Within PBEsol on r2SCAN geometries, one impact of a neutral 25 eV Ne atom on (100) face of Si0.5Ge0.5 with a dimer reconstruction of 2×1 periodicity and one chemisorbed chlorine per dimer atom (polar angle 0°, aim 0.1 Å from highest Si, trajectory clearing Cl at 1.9 Å above the top by 0.64 Å and Si at the top by 0.10 Å, T_slab = 0 K) (remark: not checked against measurements; one trajectory, not a mean) is found to have a lasting energy change (of the relaxed slab and whatever left it, at rest, over the untouched slab and the free projectile) of 3.68 eV.
Within rev-vdW-DF2, SiF3CH3* dissociation into CH3* and SiF3* on the Si/Ti-terminated Ti5Si3(0001) surface (remark: this method missed its lab check; the program warned about an electronic state) is found to have an activation barrier from the adsorbed reactant of 0.96 eV and an energy of the transition state relative to the gas-phase reactant of -0.43 eV.
gaseous ZrCl2(OiPr) (name: dichloro(isopropoxo)zirconium) was studied in binary-encounter-Bethe (BEB) theory on G0W0 levels//ωB97X-D3(BJ) (remark: not checked against measurements), where its electron-impact ionization rate coefficient (Maxwellian electrons, kT = 2 eV) equals 7.1e-16 m³/s, its electron-impact ionization rate coefficient (Maxwellian electrons, kT = 3 eV) equals 5e-15 m³/s, its electron-impact ionization rate coefficient (Maxwellian electrons, kT = 5 eV) equals 3.1e-14 m³/s and its electron-impact ionization rate coefficient (Maxwellian electrons, kT = 10 eV) equals 1.6e-13 m³/s.
Zn2SnO4 (P4122) with 6.25% of the Sn atoms replaced by Mo (7.7×10²⁰ cm⁻³) (periodically repeated neutral dopants, lattice constants fixed at the undoped r2SCAN values, no SOC) was studied in TASK on r2SCAN geometries (remark: not checked against measurements), where its calculated mean energy of the lowest majority-spin impurity band in the gap (above the valence band edge) equals 1.91 eV, its calculated bottom of the lowest majority-spin impurity band in the gap (above the valence band edge) equals 1.82 eV, its calculated top of the lowest majority-spin impurity band in the gap (above the valence band edge) equals 1.99 eV, its filling of the lowest majority-spin impurity band in the gap equals 100 %, its share on Mo of the lowest majority-spin impurity band in the gap equals 73 % and its share on Mo's neighbors of the lowest majority-spin impurity band in the gap equals 17 %.
Within DFT-PBEsol, Mn at the coincidence interface of Ir(111) with O-terminated α-quartz SiO2(0001) (one solute atom per 0.83 nm², matched at 13:4 surface cells, rotated by 13.9°, SiO2 strained by -0.4% and -0.4%) (remark: the same calculation in r2SCAN missed its lab check; an idealized interface, with no sites tried inside the SiO2; the partner has distorted; the fracture surfaces are metastable; the bare oxygen-rich face may have a lower form) is found to have a Rice-Wang change in the work of separation per solute atom (negative if embrittling) (solute on the Ir fracture surface) of 0.89 eV.
Within rev-vdW-DF2, the reaction Ni(acac)2(g) + 12 N2O(g) → Ni(s) + 6 CO2(g) + 4 CO(g) + 7 H2(g) + 12 N2(g) (acac: acetylacetonate) (remark: this method missed its lab check, putting depositions too far uphill) is found to have an electronic reaction energy of -20.67 eV, a reaction free energy with each gas at 1 bar (200 °C) of -33.57 eV, a reaction free energy with each gas at 1 bar (300 °C) of -35.81 eV and a reaction free energy with each gas at 1 bar (400 °C) of -38.08 eV.
Within LAK on r2SCAN geometries, an O atom (bonded to 1 In and 3 Zn at 1.96 to 2.13 Å) in amorphous In-Zn-O with In:Zn = 1:1 (defect-free, melt-quenched sample 6) (remark: such values missed their lab check; a learned potential made the glass; the sign means little, as η is near 1) is found to have a quadrupole coupling C_Q of ¹⁷O of -1.97 MHz.
Within rev-vdW-DF2, CH3CH2I* → C2H5* + I*, Ru(0001), 1.9 chd nm⁻² precoverage (1.59 nm² cell, chd: 1,3-cyclohexadiene) (remark: further bonds break past the saddle) is found to have a C-I distance in the transition state (breaking bond) of 2.89 Å, a magnitude of the transition state's imaginary frequency (rigid slab) of 30 cm-1, a net Bader charge on the adsorbate in the transition state of -0.16 e and a zero-point correction to the forward barrier of -0.12 eV.
Within rev-vdW-DF2, the reaction PtO(Cp)* → Pt(Cp)* + O* on Pt(111) is found to have a Pt-O distance in the transition state (breaking bond) of 2.39 Å, a magnitude of the transition state's imaginary frequency (rigid slab) of 158 cm-1, a net Bader charge on the adsorbate in the transition state of -0.42 e and a zero-point correction to the forward barrier of -0.03 eV.
Within DFT-HSE06, Zr on Hf's site next to Zr on Hf's site in monoclinic HfO2 in P21/c (charge -1, spin 1/2, about C1 symmetry) is found to have a net spin on all the Hf atoms of 0.12 electrons, a net spin on all the O atoms of 0.32 electrons and a net spin on all the Zr atoms of 0.56 electrons.
Within r2SCAN+rVV10, the reaction O-AlMeCl* + OH → O-AlCl(CH2)* + H2O (hydrogen abstraction by a radical; following O-H* + AlMe2Cl → O-AlMeCl* + CH4; the grafted Al is bonded to one O and one OH of the surface) on OH-terminated α-cristobalite SiO2(101) with 4.9 OH nm⁻² as single silanols (cell area 1.63 nm²) is found to have a calculated gap of the thin slab with its surface states (before the step) of 5.51 eV and a calculated gap of the thin slab with its surface states (after the step, with any gaseous product gone) of 3.14 eV.
An ordered monolayer of the amine C8H19N (R-NH2 → RNH2*, R = octyl) on bare θ-TaN(0001), ending in Ta (3.84 molecules per nm², 2 per cell) was studied in rev-vdW-DF2 (remark: this kind of calculation missed its lab check), where its monolayer thickness (from the uncoated surface's top atom to the molecules', not counting H) equals 9.0 Å.
Within HSE06 on r2SCAN+rVV10 geometries, polar orthorhombic (Pca21) ZrO2 with La on 6.25% of the cation sites and compensating vacancies on 1.56% of the O sites (clamped to the polar phase's (001) plane at -1% biaxial strain, in its own lowest orientation, one quasi-random Zr30La2O63 cell) (remark: not checked against measurements) is found to have a calculated band gap (counting any defect levels) of 4.94 eV.
the reaction Si2H6* → 2 SiH3* on Si-terminated IrSi(011) (axes b < a < c) precovered with 5.1 F per nm² (supercell area of 1.57 nm²) was studied in optB88-vdW//rev-vdW-DF2 (remark: the same calculation in rev-vdW-DF2 missed its lab check on clean surfaces' barriers; an adsorbed state may be short-lived; it may split as it lands; only an estimate, as no saddle converged; further bonds break past the saddle), where its activation barrier from the adsorbed reactant equals 0.74 eV.
Within DFT-HSE06, a Ga vacancy near the interface of Si3N4 on the polar faces of Al0.25Ga0.75N (3.2 Å into the Al0.25Ga0.75N from interface 1, the metal face, (0001), of Al0.25Ga0.75N against Si3N4) (remark: one site in one model; a metastable level; the defect moves or rebonds away from this site; includes a wider rearrangement of the stack; this method missed its lab check) is found to have a transition level above valence band of Al0.25Ga0.75N (+3/+2) of 1.14 eV.
The band of the C-C stretch of CH bonded to two C and Hf (mixed with the bend of CH bonded to two C and Hf; C-C stretch of CH3 bonded to C; the highest in wavenumber of 4 such; one mode per cell) at the reacting site after the step O-H* + Hf(MeCp)2Me(OMe) → O-Hf(MeCp)2(OMe)* + CH4 on hydroxylated α-Al2O3(0001), with 15.3 bridging OH per nm² (1.4 nm² cell) was studied in r2SCAN+rVV10 (remark: not checked against measurements; the product may have lower forms), where its infrared intensity (per cell, field normal to the surface) equals 0.1 km/mol.
Substitutional N on the O site at a pure-edge threading dislocation (b = a) in ZnO in P63mc (Burgers vector 1/3⟨11-20⟩, line along [0001], glide plane (1-100), core structure: 8 ring, one defect per 10.4 Å of line) was studied in dielectric-dependent r2SCAN hybrid on r2SCAN geometries (remark: the same calculation in r2SCAN missed its lab check in Si), where its binding energy to the dislocation (positive if they attract, Fermi level at mid-gap, charge -1 at the core and 0 in the bulk) equals 0.56 eV.
Within DFT-HSE06, the (Na_Mg + Ti_Mg) complex in MgO (charge -1, spin 1, about C2v symmetry, nucleus: O with 5 Mg at 2.03 to 2.10 Å and 1 Ti at 2.20 Å, 2.2 Å from the atom with the most spin, mean of 2 alike) is found to have a principal ¹⁷O hyperfine value (smallest in size) of -0.36 MHz, a principal ¹⁷O hyperfine value (middle in size) of -0.61 MHz, a principal ¹⁷O hyperfine value (largest in size) of 4.65 MHz and a core-polarization part of the isotropic ¹⁷O hyperfine coupling of 1.57 MHz.
Within r2SCAN+rVV10, the band of the C-H stretch of CH2 bonded to C and N (the lower in wavenumber of 2 such; one mode per cell) at the reacting site after the step Si-H* + Hf(NEtMe)4 → Si-NEtMe* + HfH(NEtMe)3 on Si(100)-(2×1)-H phase with all dimers doubly occupied as H–Si–Si–H (1.2 nm² surface cell) (remark: not checked against measurements; the product may have lower forms) is found to have an infrared intensity (per cell, field normal to the surface) of 0.6 km/mol.
Within DFT-r2SCAN, the (Mg_Ga + Sn_Ga) complex in GaN (q = 0) (remark: such values missed their lab check, which had only other elements) is found to have an initial-state Ga 2p binding-energy shift from the perfect crystal (one atom 3.5 Å from the defect's centre) of -0.18 eV, an initial-state Ga 2p binding-energy shift from the perfect crystal (one atom 3.9 Å from the defect's centre) of -0.11 eV, an initial-state Ga 2p binding-energy shift from the perfect crystal (mean over 2 atoms 4.2 Å from the defect's centre) of -0.20 eV and an initial-state Ga 2p binding-energy shift from the perfect crystal (mean over 2 atoms 4.5 Å from the defect's centre) of -0.21 eV.
interstitial Cl near the interface of Si4O5N2 on Si(001) (0.1 Å into the Si from interface 2, bonded to 1 Si at charge +1, bonded to 1 Si at charge -1) was studied in HISS (remark: one site in one model; includes a wider rearrangement of the stack; the defect moves or rebonds away from this site; not converged with the cell's size; the same calculation in HSE06 missed its lab check), where its transition level above valence band of Si (+1/-1) equals 1.04 eV.
Within r2SCAN+rVV10, a neutral N atom on Sb's site in clean InSb(110) (1.80 nm² cell) is found to have a mean length of the N atom's bonds to the host (in the top atomic layer) of 2.12 Å, a mean length of the N atom's bonds to the host (in the second atomic layer) of 2.24 Å, a mean length of the N atom's bonds to the host (in the third atomic layer) of 2.26 Å, a mean length of the N atom's bonds to the host (in the fourth atomic layer) of 2.26 Å and a mean length of the N atom's bonds to the host (in the sixth atomic layer) of 2.26 Å.
An O atom (bonded to 3 Ga; to 4 Ga without the defect; 3.52 Å from the defect) at interstitial H (charge +1; as a hydroxyl; nearest metals Ga at 2.3 Å, Ga at 2.4 Å, Ga at 2.6 Å, Zn at 2.6 Å and Ga at 3.1 Å) in amorphous Ga-Zn-O with Ga:Zn = 5:1 was studied in LAK on r2SCAN geometries (remark: such values missed their lab check; a learned potential made the glass; the sign means little, as η is near 1), where its quadrupole coupling C_Q of ¹⁷O equals 4.14 MHz.
Within r2SCAN-D4//ωB97X-D3(BJ), the hmds⁻-forming DEA pathway of gaseous GaH2(hmds), e⁻ + GaH2(hmds) → GaH2 + hmds⁻ (hmds: bis(trimethylsilyl)amido) (remark: not checked against measurements) is found to have a thermochemical threshold energy at 0 K of 1.42 eV.